- CuGa2O4 (space group I41/amd): r2SCAN+U shear elastic modulus 76 GPa, Young's modulus 201 GPa